r2SCAN+rVV10 gives a C atom (in a molecule with no bond to the surface; bonded to H, N and C; one of 2 alike) of intact adsorbed pyridine on (101) face of alpha-cristobalite SiO2 carrying 4.9 hydroxyls per square nanometre as single silanols (0.61 nm⁻² coverage) a bond distance R(C–H) of 1.08 Å, a bond distance R(C–N) of 1.34 Å, a r(C-C) of 1.39 Å and a z − z(top heavy atom of the adsorbate-free surface) of 1.3 Å.

r2SCAN+rVV10 predicts that a C atom (bonded to 3 H and Si; one of 3 alike) of intact adsorbed SiMe3(NMe2) on amorphous Al2O3 bearing 7.2 OH groups per square nanometer (0.90 nm⁻² coverage) (remark: one small patch, and a learned potential made the glass; the surface is metastable, as it has a lower form) has a bond distance R(C–H) of 1.09 Å, a bond distance R(C–Si) of 1.86 Å and a z − z(top heavy atom of the adsorbate-free surface) of 1.9 Å.